{"compound": "Li2IBr", "space_group": "P3m1, trigonal", "method": "r²SCAN+rVV10 shifted to the HSE06 gap", "n_⊥c (λ = 589 nm)": 1.78, "c-axis refractive index at 589 nm": 1.79}
{"compound": "NaPb2ScO6", "space_group": "R3", "method": "r²SCAN shifted to the HSE06 gap", "n_⊥c (λ = 589 nm)": 2.64, "c-axis refractive index at 589 nm": 2.53}
{"compound": "Ti2O3", "space_group": "P-1", "method": "r²SCAN+U shifted to the HSE06 gap", "index of refraction at 589 nm along a principal axis tilted 58° from a": 2.62, "index of refraction at 589 nm along a principal axis tilted 41° from a": 2.88, "RI at 589 nm (27° from the c axis)": 3.05}
{"compound": "RaLaFeO4", "space_group": "I4mm, tetragonal", "method": "r²SCAN+U shifted to the HSE06 gap", "n_⊥c (λ = 589 nm)": 2.16, "c-axis refractive index at 589 nm": 2.19}
{"compound": "CaGa2MoO6", "space_group": "C2/c, monoclinic", "method": "r²SCAN+U shifted to the HSE06 gap", "index of refraction at 589 nm along a principal axis tilted 24° from a": 1.99, "RI at 589 nm (along b)": 2.01, "RI at 589 nm (33° from the c axis)": 2.14}
{"compound": "La5Y3O12", "space_group": "I2_12_12_1, orthorhombic", "method": "r²SCAN shifted to the HSE06 gap", "index of refraction along a at a wavelength of 589 nm": 1.97, "RI at 589 nm (along b)": 1.96, "c-axis refractive index at 589 nm": 1.96}
{"compound": "Na4Sc3CrO8", "space_group": "R-3m", "method": "r²SCAN+U shifted to the HSE06 gap", "n_⊥c (λ = 589 nm)": 1.92, "c-axis refractive index at 589 nm": 1.80}
{"compound": "La2Cu2O5", "space_group": "P-1", "method": "r²SCAN shifted to the HSE06 gap", "principal refractive index at 589 nm approximately along b*": 2.30, "index of refraction at 589 nm along a principal axis tilted 7° from a": 2.53, "RI at 589 nm (9° from the c axis)": 2.65}
{"compound": "Na2BeCl4", "space_group": "Pnma, orthorhombic", "method": "r²SCAN shifted to the HSE06 gap", "index of refraction along a at a wavelength of 589 nm": 1.60, "RI at 589 nm (along b)": 1.60, "c-axis refractive index at 589 nm": 1.61}
{"compound": "Sr7Mn4O13", "space_group": "P2_1/c, monoclinic", "method": "r²SCAN+U shifted to the HSE06 gap", "RI at 589 nm (36° from the c axis)": 2.01, "RI at 589 nm (along b)": 2.03, "index of refraction at 589 nm along a principal axis tilted 31° from a": 2.12}
{"compound": "In4P6N12S", "space_group": "Cm, monoclinic", "method": "r²SCAN shifted to the HSE06 gap", "index of refraction at 589 nm along a principal axis tilted 15° from a": 2.25, "RI at 589 nm (along b)": 2.40, "RI at 589 nm (51° from the c axis)": 2.53}
{"compound": "KGeH3", "space_group": "Pnma, orthorhombic", "method": "r²SCAN shifted to the HSE06 gap", "index of refraction along a at a wavelength of 589 nm": 1.99, "RI at 589 nm (along b)": 2.02, "c-axis refractive index at 589 nm": 2.00}
{"compound": "MnSc2TiO6", "space_group": "R3, rhombohedral", "method": "r²SCAN+U shifted to the HSE06 gap", "n_⊥c (λ = 589 nm)": 2.22, "c-axis refractive index at 589 nm": 2.16}
{"compound": "SrLaAgTeS2", "space_group": "Cmcm, orthorhombic", "method": "r²SCAN+rVV10 shifted to the HSE06 gap", "index of refraction along a at a wavelength of 589 nm": 2.73, "RI at 589 nm (along b)": 2.67, "c-axis refractive index at 589 nm": 2.68}
{"compound": "Ca2LaTaO6", "space_group": "Pc", "method": "r²SCAN shifted to the HSE06 gap", "RI at 589 nm (18° from the c axis)": 1.99, "RI at 589 nm (along b)": 2.01, "index of refraction at 589 nm along a principal axis tilted 16° from a": 2.02}
{"compound": "Na2Ga2TeSe3", "space_group": "C2, monoclinic", "method": "r²SCAN+rVV10 shifted to the HSE06 gap", "index of refraction at 589 nm along a principal axis tilted 10° from a": 2.46, "RI at 589 nm (along b)": 2.55, "refractive index n for 589 nm light polarised almost normal to the a–b plane": 2.57}
{"compound": "KMgInP2", "space_group": "C2/m, monoclinic", "method": "r²SCAN+rVV10 shifted to the HSE06 gap", "RI at 589 nm (28° from the c axis)": 2.78, "index of refraction at 589 nm along a principal axis tilted 37° from a": 3.04, "RI at 589 nm (along b)": 3.21}
{"compound": "ZnMnF4", "space_group": "Pnc2, orthorhombic", "method": "r²SCAN+U shifted to the HSE06 gap", "index of refraction along a at a wavelength of 589 nm": 1.53, "RI at 589 nm (along b)": 1.52, "c-axis refractive index at 589 nm": 1.52}
{"compound": "ZnScInTe3", "space_group": "Cmcm, orthorhombic", "method": "r²SCAN+rVV10 shifted to the HSE06 gap", "index of refraction along a at a wavelength of 589 nm": 4.38, "RI at 589 nm (along b)": 4.14, "c-axis refractive index at 589 nm": 4.43}
{"compound": "Bi4ZnO9", "space_group": "P2/c, monoclinic", "method": "r²SCAN shifted to the HSE06 gap", "index of refraction at 589 nm along a principal axis tilted 8° from a": 2.54, "RI at 589 nm (along b)": 2.65, "refractive index n for 589 nm light polarised almost normal to the a–b plane": 2.71}
{"compound": "C6H6N4O2", "space_group": "P-1, triclinic", "method": "r²SCAN+rVV10 shifted to the HSE06 gap", "RI at 589 nm (42° from the c axis)": 1.59, "index of refraction at 589 nm along a principal axis tilted 40° from a": 1.90, "index of refraction at 53° to the b-axis for a wavelength of 589 nm": 1.96}
{"compound": "C10H16O", "space_group": "P2_1, monoclinic", "method": "r²SCAN+rVV10 shifted to the HSE06 gap", "index of refraction at 589 nm along a principal axis tilted 3° from a": 1.61, "RI at 589 nm (along b)": 1.63, "refractive index n for 589 nm light polarised almost normal to the a–b plane": 1.63}
{"compound": "ZnUO4", "space_group": "Cmmm, orthorhombic", "method": "r²SCAN shifted to the HSE06 gap with spin–orbit coupling", "index of refraction along a at a wavelength of 589 nm": 2.29, "RI at 589 nm (along b)": 2.07, "c-axis refractive index at 589 nm": 2.34}
{"compound": "Ba3PtS2", "space_group": "Immm, orthorhombic", "method": "r²SCAN+rVV10 shifted to the HSE06 gap", "index of refraction along a at a wavelength of 589 nm": 2.80, "RI at 589 nm (along b)": 2.94, "c-axis refractive index at 589 nm": 2.79}
{"compound": "AlNbBr8", "space_group": "Cmcm, orthorhombic", "method": "r²SCAN+rVV10 shifted to the HSE06 gap", "index of refraction along a at a wavelength of 589 nm": 2.30, "RI at 589 nm (along b)": 2.19, "c-axis refractive index at 589 nm": 2.42}
{"compound": "Ca4SbAsBr2", "space_group": "P2/m, monoclinic", "method": "r²SCAN+rVV10 shifted to the HSE06 gap", "index of refraction at 589 nm approximately perpendicular to the bc-plane": 2.67, "RI at 589 nm (along b)": 2.82, "RI at 589 nm (3° from the c axis)": 2.92}
{"compound": "Ag2TcCl6", "space_group": "R-3, rhombohedral", "method": "r²SCAN+rVV10 shifted to the HSE06 gap", "n_⊥c (λ = 589 nm)": 2.40, "c-axis refractive index at 589 nm": 2.34}
{"compound": "Rb2Li2HfO4", "space_group": "C2/m, monoclinic", "method": "r²SCAN shifted to the HSE06 gap", "c-axis refractive index at 589 nm": 1.79, "RI at 589 nm (along b)": 1.84, "refractive index at 589 nm normal to the bc plane": 1.84}
{"compound": "In2SeS", "space_group": "P3m1, trigonal", "method": "r²SCAN+rVV10 shifted to the HSE06 gap", "n_⊥c (λ = 589 nm)": 3.29, "c-axis refractive index at 589 nm": 3.31}
{"compound": "KAsOF4", "space_group": "P2_1/c, monoclinic", "method": "r²SCAN shifted to the HSE06 gap", "index of refraction at 589 nm approximately perpendicular to the bc-plane": 1.46, "RI at 589 nm (along b)": 1.47, "RI at 589 nm (3° from the c axis)": 1.49}
{"compound": "Na3OsO4(OH)2", "space_group": "P2_1/m, monoclinic", "method": "r²SCAN shifted to the HSE06 gap", "RI at 589 nm (18° from the c axis)": 2.02, "RI at 589 nm (along b)": 2.22, "index of refraction at 589 nm along a principal axis tilted 46° from a": 2.22}
{"compound": "NiPtHfO6", "space_group": "P4_2nm, tetragonal", "method": "r²SCAN+U shifted to the HSE06 gap", "n_⊥c (λ = 589 nm)": 1.40, "c-axis refractive index at 589 nm": 1.66}